r²SCAN+D3(BJ) predicts that PtSSe (space group P3m1) (at 4 GPa) has a volume of 17.9 Å³/atom.
r2SCAN predicts that BaRaTe6 (space group P-4) has a bulk modulus of 25 GPa.
r²SCAN+D4 gives triclinic N2IBrCl2 (space group P-1) a volume of 30.0 Å³/atom.
PBEsol predicts that monoclinic Ba2Nb2O7 (space group C2/m) has a theoretical smallest direct gap of 4.379 eV.
r2SCAN predicts that tetragonal Ga3AlN4 (space group I-42m) (under uniaxial strain of -4.5% in the [001] direction, other dimensions fixed) (remark: without LO-TO splitting) has a highest zone-center phonon of 762 cm-1.
r2SCAN predicts that Ga4Sb3As (space group R3m) has a theoretical band gap of 0.00 eV. Experimentally, GaAs0.25Sb0.75 (alloy, F-43m) has a band gap of 0.68 eV (polycrystal, 300 K, optical).
HSE06 predicts that hexagonal Zr3ZnGa3Ge2 (space group P-62m) has a theoretical band gap of 0.00 eV.
AM05 gives orthorhombic NbWAu2 (space group Pmmm) a volume of 16.3 Å³/atom.
PBEsol gives triclinic Ba2Sr4Ni2SO7 (space group P-1) a theoretical band gap of 0.40 eV.
r2SCAN predicts that orthorhombic Ca2SnTe3 (space group Immm) (+2% strain applied along the [010] axis) (remark: without LO-TO splitting) has a highest zone-center phonon of 180 cm-1.
PBEsol predicts that tetragonal Rb2KTeF (space group P4/mmm) has a static dielectric constant of 10.7.
LDA predicts that monoclinic NaLiCa2AsP (space group Pm) (remark: doubtful: it includes the strain energy of another functional's geometry) has a formation energy of -0.93 eV/atom.
r2SCAN predicts that orthorhombic Rb2PdF3Br (space group Amm2) has a volume of 22.6 Å³/atom.
PBEsol predicts that cubic GaNbO4 (space group F-43m) has a shear modulus (Hill average) of 17.14 GPa, a Young's modulus (Hill average) of 48.39 GPa, an elastic constant C11 of 105.4 GPa, an elastic constant C12 of 84.11 GPa and an elastic constant C44 of 23.59 GPa.
SevenNet-l3i5 (machine-learned potential) predicts that SnSe2O6 (space group P21/c) has a lowest optical phonon at the zone centre (negative if imaginary) of 25.85 cm⁻¹.
r2SCAN gives tetragonal Ta8Al (space group I4/mmm) ((001)-plane biaxial strain: +0.5%) a volume of 17.9 Å³/atom.